compound  space group  case  functional  remark  result
CH3CH2NHCH3 adsorbed on Ru(10-15)  -  -  detailed balance with unit sticking on RPBE//rev-vdW-DF2  the same calculation in rev-vdW-DF2 missed its lab check on binding energies  log10 k_des (s⁻¹) at 200 °C 11.1; log10 k_des (s⁻¹) at 300 °C 12.1; log10 k_des (s⁻¹) at 400 °C 12.8
Ge  Fd-3m, no. 227  nitrogen at a substitutional germanium site at the extrinsic stacking fault on the (111) plane, q = 0, including its carrier, as in heavily doped material  r²SCAN (VASP)  -  ΔV_rel at a site remote from the fault plane -21.7 Å^3
conversion of adsorbed AlH3Cl and adsorbed TaCl4 into adsorbed TaHCl4 and adsorbed AlH2Cl on Al-terminated Al3Ta(110)  -  -  r²SCAN+rVV10//rev-vdW-DF2  this method puts whole depositions too far uphill; the program warned about an electronic state  ΔE_rxn (species adsorbed separately) 0.23 eV
amorphous ternary oxide containing gallium and zinc in a mole ratio of 1 to 1  -  Zn atom (neighbours O at 1.99, 2.03, 2.05, 2.12 and 2.21 Å; nearest metal Ga at 2.97 Å; 4.72 Å from the defect) at an O vacancy (charge +1; the missing O was bonded to 2 Ga and 1 Zn; nearest metals Ga at 1.7 Å, Ga at 2.9 Å, Zn at 3.0 Å, Ga at 3.0 Å and Ga at 3.7 Å)  r2SCAN  not checked against measurements; a learned potential made the glass; the isotropic part lacks core polarization; this form is never the stable one in HSE06  ⁶⁷Zn isotropic hf coupling 15.7 MHz; smallest-magnitude principal value of the ⁶⁷Zn hyperfine tensor 15.2 MHz; principal ⁶⁷Zn hyperfine coupling constant of intermediate magnitude 15.5 MHz; principal ⁶⁷Zn HFCC (largest in magnitude) 16.4 MHz
amorphous ternary oxide containing indium and zinc in a mole ratio of 1 to 3  -  O atom (bonded to 1 In and 3 Zn; 2.49 Å from the defect) at interstitial H (charge -1; as H on metal; nearest metals Zn at 1.6 Å, Zn at 1.8 Å, In at 2.2 Å, Zn at 2.6 Å and Zn at 3.4 Å)  HSE06 on r²SCAN geometries  such values missed their lab check; a learned potential made the glass; usually not the lowest form at this charge; includes a lasting rearrangement of the glass  oxygen-17 quadrupolar coupling C_Q 2.95 MHz
dissociation of adsorbed CHCO into adsorbed CHC and O on Mo(111)  -  -  r²SCAN+rVV10//rev-vdW-DF2  the same calculation in rev-vdW-DF2 missed its lab check  E_a from the adsorbed reactant 0.86 eV
gaseous GeF4(OMe2)⁻  -  doublet, in loosely held pieces, anion of: (dimethyl ether)tetrafluorogermanium  ωB97X-D3(BJ)  -  minimum internuclear distance r_min(Ge–F) 1.773 Å; distance between the germanium and oxygen atoms 4.836 Å
amorphous-phase InGaZnO4  -  H atom (neighbours Zn at 1.72 Å (which has 3 O), Zn at 1.82 Å (4 O); nearest O at 2.49 and 2.65 Å) at interstitial H (charge -1; as H on metal; nearest metals Zn at 1.7 Å, Zn at 1.8 Å, Ga at 3.0 Å, Ga at 3.0 Å and Zn at 3.2 Å)  HSE06 on r²SCAN geometries  such values missed their lab check, which had only other elements; a learned potential made the glass; usually not the lowest form at this charge  ²H quadrupolar coupling constant (C_Q) -0.033 MHz; quadrupolar asymmetry 0.86
gaseous Hf(NMe2)3(OMe)⁺  -  doublet, cation of: tris(dimethylamido)(methoxo)hafnium  ωB97X-D3(BJ)  -  maximum integrated Hirshfeld spin density on one dimethylamino group 0.91; integrated spin density on the MeO moiety (Hirshfeld partitioning) 0.00
beta-Si3N4  P63/m  B on Si's site next to C on N's site, charge -1, spin 1/2, on the N site with 3 Si at a mean 1.73 Å, about Cs symmetry, nucleus: N with 3 Si at 1.73 to 1.74 Å, 2.86 Å from the atom with the most spin, mean of 2 alike  DD-PBE0 on HSE06 geometries  -  ¹⁴N Fermi contact hyperfine constant 6.15 MHz; ¹⁴N anisotropic hyperfine constant b (A∥ = a + 2b) 2.83 MHz; ¹⁴N nuclear quadrupole coupling constant -2.10 MHz; spin-up minus spin-down electron count in the atom's Voronoi cell 0.051 electrons
LuRhIn  Pnma  r2SCAN structure, axes b < a < c  r2SCAN  -  ballistic conductance per unit area across the (001) plane 0.262 ×10¹⁵ S/m²; ballistic conductance per unit area across the (100) plane 0.407 ×10¹⁵ S/m²; ballistic conductance per unit area across the (010) plane 0.557 ×10¹⁵ S/m²; ballistic conductance per unit area across the (110) plane 0.535 ×10¹⁵ S/m²; ballistic conductance per unit area across the (101) plane 0.360 ×10¹⁵ S/m²; ballistic conductance per unit area across the (011) plane 0.514 ×10¹⁵ S/m²
atomic I adsorbed on Ni-terminated δ-Ni2Si(100) (axes b < a < c) precovered with 6.7 I per nm²  -  surface cell area 1.05 nm²  r²SCAN+rVV10//rev-vdW-DF2  the same calculation in rev-vdW-DF2 missed its lab check on clean surfaces  energy of adsorption (negative = exothermic) -2.29 eV; coverage-induced change in adsorption energy from the clean surface (positive if weaker) 0.95 eV
ZnTe  F-43m, no. 216  chlorine on a tellurium site at a coherent twin boundary (CTB) on (111), ortho-twin, in the +1 charge state  r2SCAN  not checked against measurements  dopant segregation energy at the site closest to the fault plane, taken from the side of the polar fault with the lower dopant energy, negative values meaning segregation is favored -0.013 eV
gas-phase ion-pair formation e⁻ + TiEtCl2 → TiEtCl⁺ + Cl⁻ + e⁻  -  -  CCSD(T)//ωB97X-D3(BJ)  not checked against measurements  thermodynamic energy threshold E_thr at 0 K 8.22 eV
vitreous ZrO2  -  reaction Zr-O + NH3 → Zr-NH2 + H-O of one molecule with one Zr-O bond, for the bond with the lowest-energy transition state found  PBE0-D3(BJ) on r²SCAN+rVV10 geometries  barely checked against measurements; a learned potential made the glass; probably about 0.2 eV too low, to judge by coupled cluster on molecules; the search is unsure in glasses with a metal; the molecule may have easier ways to react; the attacked bond doesn't fully break; includes the molecule's move from another atom, where it may react more easily  transition-state energy above the molecule's lowest state beside the bond 0.64 eV
Si-terminated MnP-type IrSi(001) with a flat, clean surface  -  cut with its top layer 0.79 Å above the next (Si) layer, primitive surface cell  r²SCAN + Boltzmann transport  this method missed its lab check on pure metals  1 - p (0 for a specular surface) 0.528; ⟨Δρ·d⟩ per surface, average over current directions, thick film 46.15 μΩ cm nm; Δρ·d per surface, thick-film limit, I ∥ [010] 0.42 μΩ cm nm; Δρ·d per surface, thick-film limit, I ∥ [100] 92.01 μΩ cm nm; 1 - p, unrelaxed (0 for a specular surface) 0.559; thickness-normalized surface resistivity contribution, Δρ·t per surface, thick film, hypothetical perfectly diffuse surface 87.47 μΩ cm nm
α-quartz SiO2(0001) with a geminal silanol density of 9.7 nm⁻²  -  Cl atom (bonded to Al; one of 3 alike) of intact adsorbed AlCl3, adsorbed at a surface density of 0.70 × 10¹⁴ per cm²  r²SCAN ΔSCF on r²SCAN+rVV10 geometries  not checked against measurements  Cl 2p3/2 BE shift (reference: Cl attached to Al in AlCl3 vapor) -1.67 eV; Cl 2p3/2 CLS in the initial-state approximation, relative to Cl bonded to Al in isolated AlCl3 molecules -0.85 eV; final-state contribution to the Cl 2p3/2 core-level shift relative to Cl bonded to Al in gas-phase AlCl3 -0.82 eV
rhombohedral MoS2  -  Si atom occupying a Mo lattice site  r²SCAN+rVV10  the spin is unsure  number of unpaired electrons in the 0 charge state 2; number of unpaired electrons in the -1 charge state 1; number of unpaired electrons in the -2 charge state 0.0; Si local moment for q = 0 (PAW sphere) 0.02 μB; Si local moment for q = -1 (PAW sphere) 0.01 μB
Br⁻ loss from gaseous GaBr3(py) upon electron attachment to leave GaBr2(py)  -  py: pyridine  ωB97M-V//ωB97X-D3(BJ)  not checked against measurements  thermodynamic energy threshold E_thr at 0 K 0.54 eV
perovskite SrTiO3 with 2 Ta for Ti and 1 Sr vacancy in 4 formula units  -  lowest arrangement found, stress-free, space group C2, pseudocubic axes a ≤ b ≤ c  PBEsol  the same calculation in PBEsol on the r2SCAN+rVV10 structure missed its lab check  ion-clamped dielectric constant in the a direction 5.81; ε_∞ along b 5.82; optical-frequency dielectric constant for E ∥ c 5.78
gas-phase ion-pair formation e⁻ + Hf(MeCp)2Me → Hf(MeCp)2⁺ + CH3⁻ + e⁻  -  -  ωB97M-V//ωB97X-D3(BJ)  not checked against measurements  thermodynamic energy threshold E_thr at 0 K 8.37 eV
transition state for diffusion of H into the Si-terminated tetragonal MoSi2(112) surface  -  the most weakly bound atom of an adsorbed layer of 9.7 H atoms/nm² (8 per cell), with the others left on the surface, between its most stable site up to 2.15 Å deep and that 2.15 to 4.3 Å deep  rev-vdW-DF2  -  largest atomic displacement in the host lattice caused by all the cell's hydrogen atoms together 0.61 Å; total strain energy of the substrate in the simulation cell, arising from all its H atoms 0.85 eV
amorphous ternary oxide containing indium and gallium in a mole ratio of 1 to 1  -  O atom (bonded to 4 In at 2.11 to 2.22 Å), non-defective cell, melt-quench realization 3  r²SCAN with semicore states  such values missed their lab check; a learned potential made the glass  oxygen-17 quadrupolar coupling C_Q 2.45 MHz
amorphous oxide with a metal composition of In:Ga:Zn = 5:1:6  -  In atom (bonded to 5 O at 2.03 to 2.24 Å), non-defective cell, melt-quench realization 4  r2SCAN  such values missed their lab check, which had only other elements; a learned potential made the glass  C_Q (e²qQ/h) of ¹¹⁵In 193 MHz; quadrupolar asymmetry 0.61
Cl-covered Si(001)-2×1, strained by +1.5% in its plane  -  reaction Sn (second layer) + Si (top layer) → Sn (top layer) + Si (second layer) (direct exchange between the top two layers; the two bonded atoms swap places directly, with no adatom or vacancy to help), 2.44 nm² surface cell  transition-state theory on rev-vdW-DF2//r²SCAN+rVV10  not checked against measurements  log10 k (k in s⁻¹) at 400 °C -8.9; log10 k (k in s⁻¹) at 600 °C -3.8; log10 k (k in s⁻¹) at 800 °C -0.5; log10 k (k in s⁻¹) at 1000 °C 1.7
hydrogenated amorphous carbon with 36 atomic percent hydrogen (simulated as C96H54)  -  one N2 molecule, at rest in the lowest-energy site of one cell, centered 2.69 Å from the nearest atom of the pristine glass, shortest contact N–H 2.62 Å  r²SCAN+rVV10  the glass is a bond-switching model; for the intact gas, which may also react with the glass  largest harmonic wavenumber of the guest species with the host immobilized 2480 1/cm; 2nd largest harmonic wavenumber of the guest species with the host immobilized 120 1/cm; 3rd highest harmonic frequency from the guest-only partial Hessian 100 1/cm; harmonic wavenumber ν̃ of the 4th highest guest mode in a rigid glass matrix 70 1/cm; harmonic wavenumber ν̃ of the 5th highest guest mode in a rigid glass matrix 40 1/cm
an O vacancy with added N near the interface of amorphous HfO2 on amorphous InGaZn4O7  -  1.8 Å into the amorphous InGaZn4O7 from interface 1  HSE06  one site in one model  net spin moment, q = +4 1 μB; distance from the N atom to its nearest bonded neighbor, O, in the +4 charge state 1.302 Å; IAO charge of the N atom, charge state +4 0.10 e; Hirshfeld spin population of the most spin-polarized atom, N, charge state +4 0.48 μB
the aqueous half-reaction [Ni(OH)(H2O)5]²⁺ + e⁻ ⇌ [Ni(OH)(H2O)5]⁺  -  -  ωB97M-V/SMD//B3LYP-D4 with 12 explicit outer waters  the method's mean absolute error on like measurements is 0.19 V; a ligand is largely a radical, so the oxidation state is only formal  standard electrode potential vs SHE 2.23 V
regular Al-O bond near the interface of Al2O3 on GaN(0001)  -  1.6 Å into the amorphous Al2O3 from interface 1, the Ga face, (0001), of GaN against Al2O3, total charge 0, reaction: among the atoms of Al-O + HF, a step that breaks O-Al, Al-O and O-Al and forms Ga-O, O-Al, O-Al, O-Al, Al-O and Al-F  r²SCAN+rVV10  one path at one site in one model; a more direct path may be much lower; not checked against measurements  forward energy barrier 0.95 eV; activation energy of the reverse reaction 1.17 eV
gas-phase dissociative ionization e⁻ + PMe2(SMe) → PMe2 + SMe⁺ + 2 e⁻  -  -  r²SCAN-D4//ωB97X-D3(BJ)  not checked against measurements  thermodynamic energy threshold E_thr at 0 K 11.78 eV
ZnO (P63mc) with Se on 1.39% of the O sites (5.9×10²⁰ cm⁻³)  -  periodic array of neutral dopants, at the undoped r2SCAN lattice, site symmetry 3m  r2SCAN  not checked against measurements  mean NN distance d_NN of Se 2.332 Å; shortest Se nearest-neighbor distance 2.327 Å; longest Se nearest-neighbor bond length 2.345 Å; Se off-center displacement 0.03 Å; mean undoped-host bond length at the substitution site 1.973 Å
4H-SiC  -  Er atom occupying a C lattice site, 4H phase, Er displaced from the quasi-cubic C site on relaxation, +2 charge state with 1 unpaired spin  r²SCAN + T-matrix  not checked against measurements; the defect's scattering is probably a little low; a weak resonance can come from the cell's size; leaves out scattering by the defect's spin or reorientation  resonant frequency of phonon–defect scattering 2.2 THz